Calculated properties

* monoclinic HfO2, complex of a lanthanum dopant on a hafnium site and a nitrogen dopant on an oxygen site, charge -1, spin 1/2, on the O site with 4 Hf at a mean 2.20 Å, about C1 symmetry, nucleus: Hf with 6 O at 2.05 to 2.24 Å and 1 N at 2.24 Å, 2.24 Å from the atom with the most spin: HSE06 (remark: this charge is never the stable one; the isotropic part lacks core polarization) ¹⁷⁷Hf Fermi contact hyperfine interaction -17.9 MHz, dipolar ¹⁷⁷Hf hyperfine coupling constant T (A∥ = a_iso + 2T) -0.93 MHz
* HfZrO4 (space group Pc, No. 7), complex of an aluminum dopant on a zirconium site and a silicon dopant on a hafnium site, polar orthorhombic phase, Hf and Zr in alternate (001) planes, charge 0, spin 1/2, about C1 symmetry, nucleus: Hf with 7 O at 2.00 to 2.74 Å, 2.74 Å from the atom with the most spin: HSE06 (remark: a lower, rearranged state exists; the isotropic part lacks core polarization) ¹⁷⁷Hf Fermi contact hyperfine interaction -4.90 MHz, dipolar ¹⁷⁷Hf hyperfine coupling constant T (A∥ = a_iso + 2T) 0.16 MHz